First-principles data

DFT-r2SCAN run on Na₄ThMo₄O₁₆ (space group #88), (112) surface plane finished: surface energy = 0.50 J/m2
r²SCAN+rVV10 run on Sn₂Ge₄Te₇ (space group #166), (0001) surface plane finished: work function = 5.09 eV
DFT-r2SCAN run on MnOs (space group Pmma) finished: density = 15.15 g/cm³, energy above competing phases = 48 meV/atom, cohesive energy = 5.73 eV/atom, states at Fermi level = 0.66 per eV per atom
DFT-HSE06 run on PdCd₈Sn₇Sb₈As₈ (space group #1) finished: computed band gap = 0.00 eV
r²SCAN+D4 run on Au₂Sb₃ (space group #194) finished: net magnetic moment = 0.00 μB/atom
DFT-r2SCAN run on CeIrZn2 (space group Cmcm), (111) surface finished: work function = 3.34 eV
DFT-r2SCAN run on Nb₃SnC₂ (space group #194) finished: formation energy = -0.53 eV/atom
DFT-HSE06 run on HfNI (space group R-3m) finished: computed band gap = 1.75 eV